Simulation summary

formula, case, functional, remark, bond angle O-C-Si [degrees]
α-quartz silicon(IV) oxide, "complex formed by an Al-on-Si substitution and a C-on-O substitution (AlSi–CO), charge +3, C1 symmetry, atom: the defect's C, with 1 O and 1 Si as neighbours", r2SCAN, the structure may be metastable in r2SCAN, 167